Computed values

isolated Pb atom on defective free-standing ML 1T-TiS₂ (one V_S, upper S sublayer) (landing site for approach from below) was studied in r²SCAN+rVV10 (remark: this method missed its lab check), where its height above the mid-plane of the sheet equals -3.22 Å.
Within r²SCAN+rVV10, a single H atom on a freestanding h-BN monolayer with one N vacancy (penetration transition state, optimized defect has two distinct faces, one denoted upper) is found to have a height above the sheet's mid-plane of -0.14 Å, a net Bader charge of hydrogen of -0.66 e, a μ_H (PAW sphere) of 0.00 Bohr magnetons, a closest H···B contact distance between guest and sheet of 1.11 Å, a max. atomic displacement (sheet) of 0.55 Å and an energy cost of deforming the sheet of 1.16 eV.